DFT results

DFT (r2SCAN) gives the Zr2N(10-10) surface [P-3m1, trigonal] (11.3 Å film) a N(E) within ~0.2 eV of EF of 0.959 states/eV per atom.

DFT (r2SCAN) gives Zr substituting for Cu (Zr_Cu) in delafossite CuAlO2 [R-3m, rhombohedral] (1 in 16) a lattice parameter a of 2.849 angstrom, a c-axis length of 17.14 angstrom, a mean dopant–neighbour distance over the 2 closest atoms of 2.048 angstrom and an atomic volume change ΔΩ/Ω0 of 1.398 %.

rSCAN predicts that Ga2SSe2 [Cm, monoclinic] has an orientationally averaged effective hole mass (harmonic average) of 0.827 mₑ.

DFT (LDA) gives TiIr2 [Pnma, orthorhombic] (remark: doubtful: it includes the strain energy of another functional's geometry) a formation energy per atom of -0.76 eV per atom.

DFT (r2SCAN) gives the Sc2FeAl4Ge2(001) surface [I4/mmm, tetragonal] (9.4 Å film) an E_vac − EF of 3.32 eV.

HISS gives Cl substituting for O (site 7 of 7) in CaMnP2O7 [P-1] (1 in 28) (remark: doubtful) a calculated largest Eg near the Fermi energy of 3.339 eV.

hybrid DFT (HSE06) gives the NpSi(001) surface [Cmcm, orthorhombic] (10.2 Å film) a calculated band gap of 0.00 eV.

DFT (PBEsol) gives P substituting for Se (P_Se) (next to 1 Ga and 3 V) in V3CoGaSe8 [R3m, rhombohedral] (1 in 16) a total magnetization of the cell of 5.737 Bohr magnetons and a largest on-site spin moment of 0.909 Bohr magnetons.

DFT (PBEsol) gives Cu4TlS3 [P4/mmm, tetragonal] a N(E) within ~0.4 eV of EF of 0.462 states/eV per atom.

MS-PBEl gives Mg3Ir2RhSn3 [P-62m, hexagonal] a N(E) within ~0.4 eV of EF of 0.430 states/eV per atom.

PET-OMat-S+D3(BJ) (machine-learned potential) gives a neutral P antisite on the In site (P_In) (next to 4 As) in In8PAs6Sb [Fmm2, orthorhombic] (32-atom cell, from the pure elements) a defect formation energy of 1.82 eV.

SOGGA predicts that a neutral Cu vacancy defect (Vac_Cu) in ZrRh2Cu [Fm-3m, cubic] (32-atom cell) has a N(E) within ~0.4 eV of EF of 0.684 states/eV per atom.